Simulation summary

orthorhombic La3HgO (Imma, orthorhombic)
functional: r²SCAN+rVV10
bulk elastic modulus: 72 GPa

trigonal ordered Ga0.5Al0.5N (P3m1, trigonal)
functional: r²SCAN
bulk elastic modulus: 204 GPa